Simulation summary

* the gas-phase reaction MoOF3 + H2 → Mo(O)HF2 + HF: ωB97M(2)//PBE0-D3(BJ) (remark: not checked against measurements) reaction enthalpy at 298 K 68.5 kJ/mol
* aqueous-phase acidic hydrolysis of the silicon–nitrogen bond by H₃O⁺ in silicon nitride modeled as the Si(NH₂)₂F-NHSiH₃ cluster, 1 further explicit water, etchant at 1 mol/L, associative path: PBE0-D3(BJ)/SMD//B3LYP-D4 (remark: this method missed its lab check; with so few waters the separated reactants lie too high, so the etchant seems too reactive) Gibbs energy of the reactant complex relative to the separated reactants (25 °C) -26.0 kJ/mol, Gibbs energy of the first transition state relative to the separated reactants (Si-O forms, 25 °C) -12.6 kJ/mol, Gibbs energy of the first intermediate relative to the separated reactants (adduct, 25 °C) -33.8 kJ/mol, Gibbs energy of the second transition state relative to the separated reactants (2 H transfers, 25 °C) -12.1 kJ/mol, Gibbs energy of the second intermediate relative to the separated reactants (adduct, 25 °C) -94.1 kJ/mol, Gibbs energy of the third transition state relative to the separated reactants (Si-O forms and H transfer, 25 °C) -22.7 kJ/mol
* free pair of neutral chlorine and cesium atoms, lowest electronic state found, relative to the separated-atom limit: scalar-relativistic LDA (remark: not checked against measurements) interaction energy (2 Å apart) 0.577 eV, interaction energy (2.2 Å apart) -2.493 eV, interaction energy (2.4 Å apart) -4.029 eV
* WSi₂ (I4/mmm, No. 139), freestanding [100]-oriented nanowire, 1.26 nm in diameter,, 30 atoms per unit cell, composition W₁₀Si₂₀, T = 300 K, transport along the wire axis, projected onto atomic spheres: r2SCAN (remark: another spin state competes) share of the ballistic conductance (on the undercoordinated atoms) 81.0 %
* bare Ru(0001) slab, O atom (bonded to C, and to 2 Ru of the surface) of intact adsorbed HCHO, areal coverage of 0.99 per square nanometer: r2SCAN on r2SCAN+rVV10 geometries Bader charge of O (ground state) -1.01 e, Bader charge of O (with the core hole, counting its charge) -0.70 e, adsorbate's gain of Bader electrons with the core hole (which overstates the charge transfer) 0.74
* NiSi₂ (Fm3̄m, No. 225), boron atoms randomly occupying silicon lattice sites, Si-site fraction 18%, overall site fraction 12.1/100, no phonons, direction-averaged: PBEsol + Kubo-Greenwood (remark: not checked against measurements; over 15% unsure, as the sampled cells differ) residual resistivity 40.5 μΩ cm, residual resistivity per defect concentration 3.4 μΩ cm per % of sites
* gaseous GaCl2(OH2), name: aquadichlorogallium: ωB97M-V//ωB97X-D3(BJ) Ga 4s share of the orbital emptied by vertical ionization 39 %, Cl 3p share of the orbital emptied by vertical ionization 32 %, Ga 4p share of the orbital emptied by vertical ionization 19 %, share of the orbital emptied by vertical ionization that lies outside the free atoms' occupied shells 7 %, root-mean-square radius of the orbital emptied by vertical ionization 1.9 Å
* CNH* → CN* + H* on Al/Ni-terminated NiAl(110): rev-vdW-DF2 N-H distance in the transition state (breaking bond) 1.49 Å, magnitude of the transition state's imaginary frequency (rigid slab) 1158 cm-1, net Bader charge on the adsorbate in the transition state -1.52 e, zero-point correction to the forward barrier -0.17 eV
* amorphous ZrO₂ film on amorphous Al₂O₃, O atom (bonded to 3 Zr at 2.08 to 2.31 Å; 5.2 Å from the defect's centre; 4.5 Å into the amorphous ZrO2 from the interface) at an O vacancy (charge +1; spin moment 1 μB; 1.7 Å into the amorphous ZrO2 from the interface) in a stack: PBEsol ΔSCF on HSE06 geometries (remark: atoms' shifts narrowly missed their lab check; one small model of the interface; the mean of any spin-split line; includes a wider rearrangement of the stack; the carrier is trapped on other atoms nearby) core-level O 1s binding-energy shift (relative to the mean line inside the amorphous ZrO2 without the defect) 0.21 eV
* InGaZnO₄ in the amorphous phase, In atom (bonded to 6 O at 2.12 to 2.34 Å), defect-free, melt-quenched sample 8: LAK on r2SCAN geometries (remark: such values missed their lab check, which had only other elements; a learned potential made the glass) quadrupole coupling C_Q of ¹¹⁵In 137 MHz
* monoclinic HfO₂, V(Hf), charge +1, spin 1/2, about C1 symmetry, nucleus: Hf with 7 O at 2.01 to 2.36 Å, 2.1 Å from the atom with the most spin: DD-PBE0 on HSE06 geometries (remark: a lower, rearranged state exists; the state is in doubt) net spin on the atom (in its Voronoi cell) -0.014 electrons
* amorphous 2:2:1 indium-gallium-zinc oxide, O atom (bonded to 3 Zn at 1.87 to 1.93 Å), defect-free, melt-quenched sample 2: LAK on r2SCAN geometries (remark: such values missed their lab check; a learned potential made the glass) quadrupole coupling C_Q of ¹⁷O 4.36 MHz
* gaseous SiBrI, name: bromoiodosilylene: CCSD(T)//ωB97X-D3(BJ) vertical ionization energy 9.23 eV, adiabatic ionization energy 8.94 eV
* AlN(10-10), with one NH2 on each top Al and one H on each top N, band of the antisymmetric Hf-N stretch of N bonded to two C and Hf (mixed with the rock of CH3 bonded to N; one mode per cell) at the reacting site after the step N-H* + Hf(NMe2)4 → N-Hf(NMe2)3* + HNMe2, 0.9 nm² cell: r2SCAN+rVV10 (remark: noisy force constants; the product may have lower forms; less sure, as it couples to atoms that were held) share of the named motion in the band 21 %
* the aqueous cleavage of the Si-F bond of Si(OSiH3)3-F (a cluster model of fluorinated SiO2) by NH3, 3 further explicit waters, etchant at 1 mol/L, associative path: PBE0-D3(BJ)/SMD//B3LYP-D4 (remark: this method missed its lab check) Gibbs energy barrier at 25 °C (largest rise from the reactants or any minimum reached first) 91.6 kJ/mol, log10 of the Eyring rate per bond in s⁻¹ (25 °C, 1 mol/L of etchant) -3.3
* methylated amorphous SiO2 (a model of SiOCH), with 2.8 Si-CH3 and 1.4 OH per nm², reaction O-H* + hexyne → O-(hexyne·H)* (hexyne = 3-hexyne), 1.45 nm² cell: optB88-vdW//r2SCAN+rVV10 (remark: not checked against measurements; one patch of a glass that a learned potential made; the slab may have a lower form) reaction energy (from the separated reactants to the adsorbed products) -1.77 eV
* a-Ta₂O₅ (4.7 OH/nm²), reaction O-H* + Ru(C6H6)(chd) → O-Ru(C6H6)(chd·H)* (Ru(C6H6)(chd) = (benzene)(1,3-cyclohexadiene)ruthenium), supercell area of 1.27 nm²: rev-vdW-DF2//r2SCAN+rVV10 (remark: r2SCAN+rVV10 missed its lab check on barriers; a lower path may exist; one patch of a glass that a learned potential made; the slab has a lower form) activation barrier (from the adsorbed state) 0.63 eV, transition-state energy (relative to the separated reactants) -0.44 eV
* rupture of the Si–O bond of Si(NH₂)₂(OH)-OSiH₃ (a model cluster for silicon oxynitride) by a water molecule with the aid of H₃PO₄ in aqueous solution, 1 M etchant, 3 more waters treated explicitly, associative channel: LC-ωPBE-D3(BJ)/SMD//B3LYP-D4 (remark: this method missed its lab check) Gibbs energy of the fourth intermediate relative to the separated reactants (adduct, 25 °C) -57.0 kJ/mol, Gibbs energy of the fifth transition state relative to the separated reactants (Si-O breaks, 25 °C) -25.7 kJ/mol, Gibbs energy of the fifth intermediate relative to the separated reactants (adduct, 25 °C) -57.5 kJ/mol, Gibbs energy of the sixth transition state relative to the separated reactants (Si-O forms, 25 °C) -9.3 kJ/mol, Gibbs energy of the sixth intermediate relative to the separated reactants (adduct, 25 °C) -44.9 kJ/mol, Gibbs energy of the seventh intermediate relative to the separated reactants (adduct, 25 °C) -34.5 kJ/mol
* dissociative electron capture by C₅F₁₀O in the gas phase giving (CF₃)₂CFCO + CF₃⁻, parent molecule: perfluoro(3-methyl-2-butanone): r2SCAN-D4//ωB97X-D3(BJ) (remark: not checked against measurements) thermochemical threshold energy at 0 K 1.68 eV
* WN (Pm3̄m, No. 221), Co hopping between interstitial positions: r2SCAN (remark: not checked against measurements; a lower path may be missing) migration barrier (in all three dimensions) 5.86 eV, solution energy at the highest saddle (against bulk Co) 6.64 eV
* CCHCHCHC/NiSi(010) (Ni/Si-terminated, axis convention b < a < c): optB88-vdW//rev-vdW-DF2 (remark: the same calculation in rev-vdW-DF2 missed its lab check; the surface itself rearranges) formation energy (against CH4(g) and H2(g)) 5.85 eV
* a single Cu adatom on Rh(111) with a quarter monolayer of S: PBEsol (remark: the added element's arrangement is assumed) distance to the nearest S atom (at the easiest hop's saddle) 2.17 Å, height above the clean surface's outermost atom (at the easiest hop's saddle) 0.36 Å, Bader charge (at the easiest hop's saddle) 0.35 e, magnitude of its Hirshfeld spin moment (at the easiest hop's saddle) 0.00 μB
* the reaction BH2N(CH3)2* → N(CH3)2* + BH2* on Mo(111): optB88-vdW//rev-vdW-DF2 (remark: the same calculation in rev-vdW-DF2 missed its lab check) activation barrier from the adsorbed reactant 0.55 eV, energy of the transition state relative to the gas-phase reactant -1.24 eV
* RhAl (Pm3̄m, No. 221), Ru(Rh): PBEsol (remark: not checked against measurements) formation energy relative to that of Ru's most stable site (extreme Rh-rich limit, where a native defect costs no energy) 0.00 eV, formation energy relative to that of Ru's most stable site (extreme Al-rich limit, where a native defect costs no energy) 0.00 eV, formation energy relative to that of Ru's most stable site (chemical potentials midway between their two extremes) 0.00 eV
* gaseous ZrCp(NMe2), name: (cyclopentadienyl)(dimethylamido)zirconium: B2GP-PLYP-D3(BJ)//ωB97X-D3(BJ) (remark: the singlet is spin-contaminated, so the true gap is probably about twice this) electronic energy of the singlet relative to the triplet 0.12 eV
* gaseous GeH(OH)⁺, doublet, cation of: hydrido(hydroxo)germanium: ωB97X-D3(BJ) Hirshfeld charge on the Ge atom 0.88 e, Hirshfeld charge on the lone H on the central Ge 0.09 e, Hirshfeld charge on the hydroxo ligand 0.04 e, Hirshfeld spin population on the Ge atom 0.65, Hirshfeld spin population on the lone H on the central Ge 0.20, Hirshfeld spin population on the hydroxo ligand 0.15
* uptake of dissolved C₂H₃N₃ by the aqueous [Au(H₂O)₂]⁺ cation to form [Au(C₂H₃N₃)(H₂O)]⁺ with loss of one H₂O, ligand, in any protonation state: 1,2,4-triazole: ωB97M-V/C-PCM//B3LYP-D4 with no outer waters (remark: the same calculation in ωB97M-V/SMD missed its lab check) log10 of the binding constant at 25 °C 12.4
* adsorption system of SiF₄ on hydroxylated ZrO₂(1̄11) (monoclinic phase), 4.5 bridging OH nm^-2, molecular adsorption, coverage 0.75 nm⁻²: r2SCAN+rVV10 (remark: a bond of the surface opens) shortest bond from adsorbate F to surface Zr 2.20 Å, shortest bond from adsorbate Si to surface O 1.78 Å, shortest hydrogen bond (O-H···F, from the surface's H to the acceptor) 1.67 Å, largest change in Si-F bond length on adsorption 0.211 Å
* germanium-doped wurtzite Al₀.₇₅Sc₀.₂₅N (6.25% of the cation sites) with 2.08% compensating cation vacancies, fully relaxed, single Al₃₂Sc₁₂Ge₃N₄₈ SQS: r2SCAN+rVV10 longitudinal sound speed along c at open circuit 9.01 km/s
* wet-etch step in which aqueous HF₂⁻ breaks the Si-H bond of the silicon model cluster SiH(SiH₃)₂-H, 1 further explicit water, etchant at 1 mol/L, associative path: ωB97M-V/SMD//B3LYP-D4 (remark: this method missed its lab check; B3LYP-D4 and ωB97M-V disagree, so the saddle may be misplaced; with so few waters the separated reactants lie too high, so the etchant seems too reactive) gas-phase electronic part of the Gibbs energy barrier at 25 °C -40.8 kJ/mol, continuum solvation part of the Gibbs energy barrier at 25 °C 79.6 kJ/mol, zero-point part of the Gibbs energy barrier at 25 °C 2.5 kJ/mol, thermal enthalpy part of the Gibbs energy barrier at 25 °C 4.0 kJ/mol, entropic (-TΔS) part of the Gibbs energy barrier at 25 °C 38.2 kJ/mol
* intermediate in the aqueous oxidation of the Si-H bond of Si(SiH3)3-H (a cluster model of silicon) by HO2⁻, 3 further explicit waters, etchant at 1 mol/L, multistep oxidation; at this point: adduct: B3LYP-D4/C-PCM Si-H distance (bond to the leaving group) 1.589 Å, Si-O distance (new bond) 1.947 Å, angle between the new bond and the bond to the leaving group 175 degrees
* gaseous W(CO)3(N2), name: tricarbonyl(dinitrogen)tungsten: B2GP-PLYP-D3(BJ)//ωB97X-D3(BJ) (remark: not checked against measurements) vertical ionization energy 8.15 eV, adiabatic ionization energy 8.11 eV, vertical electron affinity 1.65 eV, adiabatic electron affinity 1.71 eV, anion vertical detachment energy 2.12 eV